Calculated properties

Ta4Nb3MoC6 (Pm)
functional: r2SCAN
density of states within about 0.4 eV of the Fermi energy: 0.291 states/eV per atom
mixing energy relative to Ta2Nb2C3 and Ta2Mo2C3 in the R3m structure: -44.06 meV per atom

Al6MoTi (C2/m), neutral Mo on the Al site (next to 8 Al, 1 Mo and 3 Ti), supercell of 24 atoms
functional: PBEsol
density of states within about 0.4 eV of the Fermi energy: 0.456 states/eV per atom

Sn2Si3C2Ge3 (Cm)
functional: r2SCAN
density of states within about 0.4 eV of the Fermi energy: 0.146 states/eV per atom

Hf2CN (P-1)
functional: PBE
density of states within about 0.4 eV of the Fermi energy: 0.226 states/eV per atom

BaPbSO6 (F-43m), neutral S vacancy, 36-atom cell
functional: r2SCAN+rVV10
remark: doubtful: the average over energy may be far from the value at the Fermi level itself, and can even change the other way
density of states within about 0.4 eV of the Fermi energy: 0.704 states/eV per atom

TaWS3Se (P3m1), neutral Ta self-interstitial, supercell of 24 atoms
functional: PBE
density of states within about 0.4 eV of the Fermi energy: 0.317 states/eV per atom

NbSSe, P substitutional on Se in a sheet, x_P = 14.3%
functional: GFN1-xTB (tight binding)
density of states within about 0.4 eV of the Fermi energy: 1.114 states/eV per atom

Hf2CO (R-3m), neutral O self-interstitial, supercell of 28 atoms
functional: r2SCAN
density of states within about 0.4 eV of the Fermi energy: 0.206 states/eV per atom